Simulation summary

Compound, Symmetry, Case, Theory, Remark, Result
Hf3Zr3CoAlIn, P-6, -, PBEsol, -, reflectance at 589 nm 54.80 %; refractive index n (λ = 589 nm) 3.099; optical extinction coefficient at a wavelength of 589 nm 3.259; refractive index n (λ = 193 nm) 1.383; optical extinction coefficient at a wavelength of 193 nm 1.951
PtPdZn₄, #12, -, r2SCAN, -, a-axis lattice constant 8.622 angstrom; b 3.677 angstrom; lattice parameter c 5.605 angstrom; volumetric mass density 11.12 g/cc; mean nearest-neighbour distance 2.673 angstrom; lattice parameter β (conventional cell) 108.8 deg
KPF6, R-3, "(11-20) surface, 7.3 Å film", HSE06, -, calculated smallest valence-to-conduction band gap at the same k-point 9.625 eV
BaCaAl₄O₈, #6, -, HSE06, -, absorption edge at α = 10 μm⁻¹ 6.926 eV; reflectance at 589 nm 7.256 %; refractive index n (λ = 589 nm) 1.737; optical extinction coefficient at a wavelength of 589 nm 0.000; refractive index n (λ = 193 nm) 2.019; optical extinction coefficient at a wavelength of 193 nm 0.048
Ba₂Bi, #139, "(100)-oriented surface, film thickness 10.4 Å", PBEsol, -, D(E) averaged from about 0.2 eV below to about 0.2 eV above EF 0.703 states/eV per atom
BaInTeO₆, #149, "neutral V_O center, 27-atom host supercell", PBEsol, -, mean radial shift ⟨Δr⟩ of the defect's first neighbours (negative if inward) 0.272 angstrom; max. displacement of host atoms 0.341 angstrom
FeCr₂Te₄, #12, "Sb_Te center (5-fold site), 1/16 substitution", r2SCAN, -, D(E) averaged from about 0.4 eV below to about 0.4 eV above EF 0.372 states/eV per atom; spin polarization near the Fermi level -5.06 %; total magnetization of the cell 38.81 μ_B; largest single-site spin moment (m_max) 3.439 μ_B
AuZn, #198, "(001)-oriented surface, film thickness 7.5 Å", PET-OMat-S (machine-learned potential), -, surface energy 0.65 J m⁻²
BaHfSe₃, #63, "neutral Hᵢ center, 30-atom host supercell, chemical potentials taken from the elemental phases", MACE-MPA-0+D3(BJ) (machine-learned potential), -, energy of formation 0.36 eV
PdAgO₂, #12, "(100)-oriented surface, film thickness 11.5 Å", MS0, -, electron affinity χ 3.91 eV
Sc₂AsSe, #166, "(112̄0)-oriented surface, film thickness 9.5 Å", r²SCAN+SOC, -, work function Φ 3.32 eV
TiNb2Mo3, Amm2, "(010) surface, 6.8 Å film", PBEsol, -, D(E) averaged from about 0.2 eV below to about 0.2 eV above EF 1.270 states/eV per atom
Ag2SnTiS4, Pmn21, "Li substituting for Sn, 1 in 4", MACE-MPA-0 (machine-learned potential), -, ΔE_sub -1.57 eV
HfPtSi, Pnma, -, r²SCAN+SOC, -, formation energy from the elements -1.15 eV per atom
Pb₆S₂Se₃Te, #156, "neutral V_Pb center (site 6 of 6), 36-atom host supercell, chemical potentials taken from the elemental phases", HSE06, doubtful: it includes the strain energy of another functional's geometry, energy of formation 2.52 eV
Sc₄CuC₂Sb, #187, "neutral Sb_Cu center, 32-atom host supercell, chemical potentials taken from the elemental phases", vdW-DF3-opt1, doubtful: it includes the strain energy of another functional's geometry, energy of formation -2.08 eV
padmaite (PdBiSe), -, "Ni_Pd center, 1/8 substitution", PBEsol, -, D(E) averaged from about 0.4 eV below to about 0.4 eV above EF 0.429 states/eV per atom
K₂HgGeI₆, #146, -, DD-RSH-CAM, -, calculated largest energy gap near the Fermi level 3.740 eV; calculated energy gap between occupied and unoccupied states 3.740 eV
TiNbCo₆, #225, "Ti-site vanadium, 1/4 substitution", PBEsol, -, D(E) averaged from about 0.4 eV below to about 0.4 eV above EF 1.197 states/eV per atom
YCuO₃, #62, "neutral V_O center (next to 1 Cu), 40-atom host supercell, chemical potentials taken from the elemental phases", PBEsol, doubtful, energy of formation 1.68 eV
Cu2ZrTeS2, C2/m, -, PET-OMAD-S (machine-learned potential), -, polycrystalline transverse sound velocity 1.957 km s⁻¹; Debye temperature derived from elastic moduli 241.4 K
barium cobaltite, #63, "(100)-oriented surface, film thickness 5.7 Å", PBEsol+DMFT, -, calculated electronic band gap 0.30 eV
Sc3RhCo2Ge3, Amm2, "(010) surface, 22.1 Å film", PBEsol, -, calculated electronic band gap 0.00 eV
hP16-tungsten triboride, -, "neutral V_W center (site 2 of 2), 48-atom host supercell", LDA, -, D(E) averaged from about 0.4 eV below to about 0.4 eV above EF 0.154 states/eV per atom
Na2CN2, C2/m, -, r²SCAN+D3(BJ), -, calculated smallest valence-to-conduction band gap at the same k-point 4.104 eV
BaScSi, #129, -, HSE06, -, calculated electronic band gap 0.00 eV
cubic trivanadium silicide, -, "As_Si center, 1/8 substitution", optB86b-vdW, -, D(E) averaged from about 0.4 eV below to about 0.4 eV above EF 1.243 states/eV per atom
Fe₂PdAl₂B₂, #65, "neutral Fe_Al center, 35-atom host supercell, chemical potentials taken from the elemental phases", HSE06, doubtful: it includes the strain energy of another functional's geometry, energy of formation 0.46 eV
ScCu₂Si, #63, "(001)-oriented surface, film thickness 6.3 Å", r2SCAN, -, work function Φ 3.89 eV
SrCaSn₂O₆, #31, "Sb_Ca center, 1/4 substitution", r2SCAN, -, a-axis lattice constant 8.021 angstrom; b 5.765 angstrom; lattice parameter c 5.696 angstrom; mean distance between the dopant and its 8 nearest neighbours 2.548 angstrom; relative variation of the volume per atom 2.574 %
Ga₃AlN₂P₂, #1, "neutral Ga_P center (site 2 of 4), 32-atom host supercell, chemical potentials taken from the elemental phases", HSE06, doubtful: it includes the strain energy of another functional's geometry, energy of formation 3.26 eV
PdNiSn, -, "(010) thin film, approximately 9 Å thick, indexed in the unit cell of the ordered structure", GAM, -, D(E) averaged from about 0.2 eV below to about 0.2 eV above EF 0.594 states/eV per atom